First-principles data

Compound, Space group, Method, Remark, Result
LaPoF(101̄3), No. 194, r²SCAN+rVV10, -, surface energy σ 0.74 J/m²
ScZrF7, P21212, r2SCAN, -, ΔHf -4.12 eV per atom
NdLuO₂Se, No. 58, HSE06, 4f levels left out, calculated smallest direct gap 2.96 eV
Pr₂Co₂B₂Br, No. 139, r2SCAN, 4f moments left out, net magnetization 0.00 μ_B/atom